Calculated properties

PBEsol gives FeZn2InN (P4/mmm, No. 123) (remark: not the ground state; without LO-TO splitting) a top optical phonon of 672 cm⁻¹.
PET-OMAD-S (machine-learned potential) gives Nb4Zn3 (P6/mmm, No. 191) (remark: without LO-TO splitting) a top optical phonon of 293 cm⁻¹.
PBEsol predicts that Heusler MgNi2Sb (remark: without LO-TO splitting) has a top optical phonon of 284 cm⁻¹.
SevenNet-l3i5 (machine-learned potential) predicts that BaPbIrGe2 (I4mm, No. 107) (remark: without LO-TO splitting) has a top optical phonon of 192 cm⁻¹.